First-principles data

With RPBE + transition-state theory with r2SCAN vibrations, we obtain for Re2Al (space group I4/mmm) (0.2 at.% excess Al) (remark: the same calculation in r2SCAN missed its lab check on diffusion in compounds; the path's top is no true saddle, so the barrier is a little low; a lower path may exist) an activation energy for net-transport (non-tracer) diffusion of whole formula units along the c axis at 300 °C of 5.49 eV, a log10[Df.u. (cm² s⁻¹)] for net mass transport, not tracer diffusion, at 100 °C, ∥ c of -74.6, a log10[Df.u. (cm² s⁻¹)] for net mass transport, not tracer diffusion, at 300 °C, ∥ c of -48.7 and a log10[Df.u. (cm² s⁻¹)] for net mass transport, not tracer diffusion, at 400 °C, ∥ c of -41.5.

With hybrid DFT (HSE06), we obtain for Si on Hf's site next to interstitial O in monoclinic HfO2 (space group P21/c) (charge +1, spin 1/2, about C1 symmetry) a total spin population on the Hf atoms of 0.00 electrons, a total spin population on the O atoms of 1.01 electrons and a total spin population on the Si atoms of -0.01 electrons.